monoclinic ZrO2 in P21/c, C on O's site next to F on O's site, charge 0, spin 1/2, on the O site with 4 Zr at a mean 2.21 Å and the O site with 3 Zr at a mean 2.09 Å, about C1 symmetry, nucleus: Zr with 5 O at 2.09 to 2.17 Å, 1 F at 2.22 Å and 1 C at 2.24 Å, 2.24 Å from the atom with the most spin by DD-PBE0 on HSE06 geometries (remark: this charge is never the stable one; the isotropic part lacks core polarization) → axial hyperfine parameter b of ⁹¹Zr (defined by A∥ = a + 2b) -12.5 MHz
ordered Hf0.5Zr0.5O2 in Pc, #7, C-W pair (C_O–W_Hf), polar orthorhombic phase, Hf and Zr in alternate (001) planes, charge +1, spin 1/2, on the O site with 2 Hf and 1 Zr at a mean 2.11 Å, about C1 symmetry, nucleus: Zr with 6 O at 2.03 to 2.26 Å and 1 C at 2.36 Å, 2.36 Å from the atom with the most spin by r2SCAN on HSE06 geometries (remark: hardly checked against measurements for such a metal; this charge is never the stable one; the isotropic part lacks core polarization; in a test radical the isotropic part was over 25% off the all-electron value) → axial hyperfine parameter b of ⁹¹Zr (defined by A∥ = a + 2b) -0.50 MHz